Formula, Symmetry, System, Functional, Result
orthorhombic Mg₁₄HfSn, Amm2, tin-119 Mössbauer spectra, r2SCAN, Sn isomer shift relative to CaSnO₃ or SnO₂ 2.02 mm/s; tin quadrupole splitting Δ 1.44 mm/s; electric field gradient (EFG) Vzz at tin nuclei -17.0 ×10²¹ V/m²; EFG asymmetry parameter η at the Sn site 0.36
Ga2SnBi, P21/m, 119Sn Mössbauer spectrum, r2SCAN+rVV10, Sn isomer shift relative to CaSnO₃ or SnO₂ 2.60 mm/s; tin quadrupole splitting Δ -0.35 mm/s; electric field gradient (EFG) Vzz at tin nuclei 4.20 ×10²¹ V/m²; EFG asymmetry parameter η at the Sn site 0.33
monoclinic Sc₂PtSn, P2₁/m, tin-119 Mössbauer spectra, r2SCAN, Sn isomer shift relative to CaSnO₃ or SnO₂ 1.80 mm/s; tin quadrupole splitting Δ -0.94 mm/s; electric field gradient (EFG) Vzz at tin nuclei 11.2 ×10²¹ V/m²; EFG asymmetry parameter η at the Sn site 0.20
rhombohedral Ti₄SnS₈, R3̄m, tin-119 Mössbauer spectra, r2SCAN, Sn isomer shift relative to CaSnO₃ or SnO₂ 3.72 mm/s; tin quadrupole splitting Δ 0.35 mm/s; electric field gradient (EFG) Vzz at tin nuclei -4.24 ×10²¹ V/m²; EFG asymmetry parameter η at the Sn site 0.00
tetragonal MgAgSn₂, P4/mmm, tin-119 Mössbauer spectra, r2SCAN, Sn isomer shift relative to CaSnO₃ or SnO₂ 2.56 mm/s; tin quadrupole splitting Δ -0.67 mm/s; electric field gradient (EFG) Vzz at tin nuclei 7.93 ×10²¹ V/m²; EFG asymmetry parameter η at the Sn site 0.40
PrPtSn, Pnma, 119Sn Mössbauer spectrum, r2SCAN, Sn isomer shift relative to CaSnO₃ or SnO₂ 1.69 mm/s; tin quadrupole splitting Δ -0.68 mm/s; electric field gradient (EFG) Vzz at tin nuclei 8.15 ×10²¹ V/m²; EFG asymmetry parameter η at the Sn site 0.14
rhombohedral Sn₂Se₃, R3̄c, tin-119 Mössbauer spectra, r2SCAN+rVV10, Sn isomer shift relative to CaSnO₃ or SnO₂ 2.69 mm/s; tin quadrupole splitting Δ -0.11 mm/s; electric field gradient (EFG) Vzz at tin nuclei 1.35 ×10²¹ V/m²; EFG asymmetry parameter η at the Sn site 0.00
HfNbSn, I4mm, 119Sn Mössbauer spectrum, r2SCAN, Sn isomer shift relative to CaSnO₃ or SnO₂ 1.57 mm/s; tin quadrupole splitting Δ 0.16 mm/s; electric field gradient (EFG) Vzz at tin nuclei -1.88 ×10²¹ V/m²; EFG asymmetry parameter η at the Sn site 0.00
hexagonal CaPd₆Sn, P6̄m2, tin-119 Mössbauer spectra, r2SCAN, Sn isomer shift relative to CaSnO₃ or SnO₂ 1.47 mm/s; tin quadrupole splitting Δ 0.13 mm/s; electric field gradient (EFG) Vzz at tin nuclei -1.58 ×10²¹ V/m²; EFG asymmetry parameter η at the Sn site 0.00
tetragonal BaRhAgSn₂, I4̄m2, tin-119 Mössbauer spectra, r2SCAN, Sn isomer shift relative to CaSnO₃ or SnO₂ 1.93 mm/s; tin quadrupole splitting Δ -1.08 mm/s; electric field gradient (EFG) Vzz at tin nuclei 12.3 ×10²¹ V/m²; EFG asymmetry parameter η at the Sn site 0.61
SrCuSn2Se4, Cmcm, 119Sn Mössbauer spectrum, r2SCAN+rVV10, Sn isomer shift relative to CaSnO₃ or SnO₂ 3.33 mm/s; tin quadrupole splitting Δ 0.20 mm/s; electric field gradient (EFG) Vzz at tin nuclei -2.16 ×10²¹ V/m²; EFG asymmetry parameter η at the Sn site 0.76
Na2MgSn2S6, C2/m, 119Sn Mössbauer spectrum, r2SCAN, Sn isomer shift relative to CaSnO₃ or SnO₂ 1.05 mm/s; tin quadrupole splitting Δ -0.28 mm/s; electric field gradient (EFG) Vzz at tin nuclei 3.40 ×10²¹ V/m²; EFG asymmetry parameter η at the Sn site 0.07
tetragonal La₂Pd₃Ga₄Sn, P4̄m2, tin-119 Mössbauer spectra, r2SCAN, Sn isomer shift relative to CaSnO₃ or SnO₂ 1.77 mm/s; tin quadrupole splitting Δ 0.84 mm/s; electric field gradient (EFG) Vzz at tin nuclei -10.2 ×10²¹ V/m²; EFG asymmetry parameter η at the Sn site 0.00
La3AgSnSe7, P63, 119Sn Mössbauer spectrum, r2SCAN+rVV10, Sn isomer shift relative to CaSnO₃ or SnO₂ 1.61 mm/s; tin quadrupole splitting Δ 0.24 mm/s; electric field gradient (EFG) Vzz at tin nuclei -2.91 ×10²¹ V/m²; EFG asymmetry parameter η at the Sn site 0.00
Ag15In4Sn, P4/mmm, 119Sn Mössbauer spectrum, r2SCAN, Sn isomer shift relative to CaSnO₃ or SnO₂ 2.11 mm/s
Mg3In2Sn2, C2/m, 119Sn Mössbauer spectrum, r2SCAN, Sn isomer shift relative to CaSnO₃ or SnO₂ 2.15 mm/s; tin quadrupole splitting Δ -0.60 mm/s; electric field gradient (EFG) Vzz at tin nuclei 7.19 ×10²¹ V/m²; EFG asymmetry parameter η at the Sn site 0.01